First-principles data

pristine Cu(100), ordered monolayer of the carboxylic acid C19H38O2 (R-COOH → RCOO* + ½ H2, R = octadecyl), grafting density 5.26 molecules/nm², 2 per simulation cell by r2SCAN+rVV10 on rev-vdW-DF2 geometries (remark: this kind of calculation missed its lab check; such changes were mostly too negative) => overlayer-induced change in work function ΔW -0.83 eV